{"compound": "Os", "space_group": "#194", "system": "N bound to a monovacancy", "method": "RPBE on rescaled r2SCAN geometries", "remark": "not checked against measurements", "log₁₀ c_v for 50% N trapping at 100 °C (c_v in vacancies per host atom)": -29.1, "log₁₀ c_v for 50% N trapping at 400 °C (c_v in vacancies per host atom)": -16.3, "log₁₀ c_v for 50% N trapping at 800 °C (c_v in vacancies per host atom)": -10.4}